DFT results

DFT-r2SCAN predicts that Al2SiTe (I-42d) has a density of 3.29 g/cm³, an energy above competing phases of 37 meV/atom and a cohesive energy of 3.73 eV/atom.
DFT-r2SCAN predicts that Ba₄Ir₂O₉ (P6₃/mmc) has a density of 7.20 g/cm³, an energy above competing phases of 23 meV/atom, a cohesive energy of 5.28 eV/atom and a states at Fermi level of 0.41 per eV per atom.
DFT-r2SCAN predicts that HfMnFe4 (F-43m) has a density of 9.45 g/cm³, an energy above competing phases of 1 meV/atom, a cohesive energy of 4.84 eV/atom and a states at Fermi level of 0.61 per eV per atom.
DFT-r2SCAN predicts that YAgO₂ (R-3m) has a density of 5.76 g/cm³, an energy above competing phases of -6 meV/atom and a cohesive energy of 5.65 eV/atom.